gas-phase dissociative electron attachment e⁻ + MoCl2(NCMe) → MoCl(NCMe)⁻ + Cl, NCMe: acetonitrile by CCSD(T)//ωB97X-D3(BJ) (remark: not checked against measurements; some of this molecule's thresholds have a large triples correction) -> thermochemical threshold Eth(0 K) 3.45 eV
dissociative electron attachment to gas-phase GeBr₂I yielding I⁻ and GeBr₂ by CCSD(T)//ωB97X-D3(BJ) (remark: not checked against measurements) -> thermochemical threshold Eth(0 K) -2.13 eV
the gas-phase dissociative ionization e⁻ + Ir(EtCp)(C2H4) → Ir(EtCp)⁺ + C2H4 + 2 e⁻ by B2GP-PLYP-D3(BJ)//ωB97X-D3(BJ) (remark: not checked against measurements) -> thermochemical threshold Eth(0 K) 9.36 eV
gas-phase dissociative electron attachment e⁻ + EtOH → CH2CH2OH + H⁻, parent molecule: ethanol by PBE0-D3(BJ)//ωB97X-D3(BJ) (remark: not checked against measurements) -> thermochemical threshold Eth(0 K) 3.58 eV
the gas-phase dissociative electron attachment e⁻ + Ge(SH)3 → Ge(SH)2 + SH⁻ by r²SCAN-D4//ωB97X-D3(BJ) (remark: not checked against measurements) -> thermochemical threshold Eth(0 K) -0.76 eV
gas-phase dissociative ionization e⁻ + AsH2Ph → AsHPh + H⁺ + 2 e⁻ by B2GP-PLYP-D3(BJ)//ωB97X-D3(BJ) (remark: not checked against measurements) -> thermochemical threshold Eth(0 K) 16.50 eV
dissociative electron attachment to gas-phase MoH₄ yielding MoH₃⁻ + H by B2GP-PLYP-D3(BJ)//ωB97X-D3(BJ) (remark: not checked against measurements) -> thermochemical threshold Eth(0 K) 1.33 eV
gas-phase reaction e + SnH(NH₂)₂ → NH₂⁺ + SnH(NH₂) + 2e by PBE0-D3(BJ)//ωB97X-D3(BJ) (remark: not checked against measurements) -> thermochemical threshold Eth(0 K) 12.69 eV
gas-phase dissociative electron attachment e⁻ + AsCl2(NEt2) → AsCl2 + NEt2⁻ by PBE0-D3(BJ)//ωB97X-D3(BJ) (remark: not checked against measurements) -> thermochemical threshold Eth(0 K) 1.85 eV
gas-phase dissociative electron attachment e⁻ + ZnMeCl → ZnCl⁻ + CH3 by r²SCAN-D4//ωB97X-D3(BJ) (remark: not checked against measurements) -> thermochemical threshold Eth(0 K) 0.96 eV
gas-phase ion-pair formation e⁻ + InMePh → InPh⁺ + CH3⁻ + e⁻ by ωB97M-V//ωB97X-D3(BJ) (remark: not checked against measurements) -> thermochemical threshold Eth(0 K) 8.39 eV
gas-phase dissociative ionization e⁻ + Ta(NtBu)(NH2)3 → Ta(NtBu)(NH2)2⁺ + NH2 + 2 e⁻ by PBE0-D3(BJ)//ωB97X-D3(BJ) (remark: not checked against measurements) -> thermochemical threshold Eth(0 K) 10.56 eV
dissociative ionization of gaseous CH₂SiH₃ to SiH₃⁺ + CH₂ + 2e⁻ by electron impact, parent molecule: silylmethyl radical by CCSD(T)//ωB97X-D3(BJ) (remark: not checked against measurements) -> thermochemical threshold Eth(0 K) 12.23 eV
O⁻ formation from gaseous ZrOCl₂ by electron-induced ion-pair dissociation, leaving ZrCl₂⁺ by B2GP-PLYP-D3(BJ)//ωB97X-D3(BJ) (remark: not checked against measurements) -> thermochemical threshold Eth(0 K) 13.55 eV
TeO₂⁺ + O + 2e⁻ channel in electron ionization of gaseous TeO₃ by r²SCAN-D4//ωB97X-D3(BJ) (remark: not checked against measurements) -> thermochemical threshold Eth(0 K) 12.65 eV
gas-phase DEA channel Sn(SiCl₃)Cl₃ + e⁻ → SnCl₃⁻ + SiCl₃ by PBE0-D3(BJ)//ωB97X-D3(BJ) (remark: not checked against measurements) -> thermochemical threshold Eth(0 K) -1.47 eV
dissociative electron attachment to gas-phase XeF₄ yielding XeF₃⁻ + F by CCSD(T)//ωB97X-D3(BJ) (remark: not checked against measurements) -> thermochemical threshold Eth(0 K) -1.76 eV
gas-phase dissociative ionization e⁻ + In(O)Me → InO + CH3⁺ + 2 e⁻ by CCSD(T)//ωB97X-D3(BJ) (remark: not checked against measurements) -> thermochemical threshold Eth(0 K) 12.17 eV
gas-phase dissociative ionization e⁻ + Ti(tBu)Cl3 → TiCl3⁺ + tBu + 2 e⁻ by ωB97M-V//ωB97X-D3(BJ) (remark: not checked against measurements) -> thermochemical threshold Eth(0 K) 11.02 eV
gas-phase dissociative ionization e⁻ + ZrCp(NMe2)3 → Zr(NMe2)3 + Cp⁺ + 2 e⁻ by PBE0-D3(BJ)//ωB97X-D3(BJ) (remark: not checked against measurements) -> thermochemical threshold Eth(0 K) 12.25 eV
the gas-phase dissociative ionization e⁻ + GeO → Ge⁺ + O + 2 e⁻ by PBE0-D3(BJ)//ωB97X-D3(BJ) (remark: not checked against measurements) -> thermochemical threshold Eth(0 K) 14.29 eV
H⁻ formation from gaseous MoHCl by electron-induced ion-pair dissociation, leaving MoCl⁺ by PBE0-D3(BJ)//ωB97X-D3(BJ) (remark: not checked against measurements) -> thermochemical threshold Eth(0 K) 9.92 eV
gas-phase dissociative ionization e⁻ + SbH2(vinyl) → SbH(vinyl) + H⁺ + 2 e⁻ by PBE0-D3(BJ)//ωB97X-D3(BJ) (remark: not checked against measurements) -> thermochemical threshold Eth(0 K) 16.26 eV
gas-phase ion-pair formation e⁻ + HfCl(OMe)2 → HfCl(OMe)⁺ + OCH3⁻ + e⁻ by B2GP-PLYP-D3(BJ)//ωB97X-D3(BJ) (remark: not checked against measurements) -> thermochemical threshold Eth(0 K) 10.41 eV
gas-phase ion-pair formation e⁻ + B(OiPr)2 → B(OiPr)⁺ + OiPr⁻ + e⁻ by ωB97M-V//ωB97X-D3(BJ) (remark: not checked against measurements) -> thermochemical threshold Eth(0 K) 10.44 eV
gas-phase dissociative ionization e⁻ + Nb(NtBu)Cl → NbCl⁺ + NtBu + 2 e⁻ by PBE0-D3(BJ)//ωB97X-D3(BJ) (remark: not checked against measurements) -> thermochemical threshold Eth(0 K) 12.53 eV
gas-phase dissociative electron attachment e⁻ + Al(tBu)Cl2 → AlCl2⁻ + tBu by ωB97M-V//ωB97X-D3(BJ) (remark: not checked against measurements) -> thermochemical threshold Eth(0 K) 0.66 eV
dissociative electron attachment to gas-phase Ir(O)H₂ yielding Ir(O)H⁻ + H by PBE0-D3(BJ)//ωB97X-D3(BJ) (remark: not checked against measurements) -> thermochemical threshold Eth(0 K) 0.87 eV
the gas-phase dissociative electron attachment e⁻ + Ru(CO)(PH3) → Ru(PH3)⁻ + CO by ωB97M-V//ωB97X-D3(BJ) (remark: not checked against measurements; a ground state's spin is unsure; spin-contaminated) -> thermochemical threshold Eth(0 K) 1.48 eV
dissociative electron attachment to gas-phase RhH(CO) yielding Rh(CO)⁻ + H by CCSD(T)//ωB97X-D3(BJ) (remark: not checked against measurements; some of this molecule's thresholds have a large triples correction) -> thermochemical threshold Eth(0 K) 1.42 eV
gas-phase dissociative electron attachment e⁻ + SiH3(tBu) → SiH3 + tBu⁻ by ωB97M-V//ωB97X-D3(BJ) (remark: not checked against measurements) -> thermochemical threshold Eth(0 K) 3.52 eV
the gas-phase dissociative ionization e⁻ + Te(NH2) → Te⁺ + NH2 + 2 e⁻ by B2GP-PLYP-D3(BJ)//ωB97X-D3(BJ) (remark: not checked against measurements) -> thermochemical threshold Eth(0 K) 11.08 eV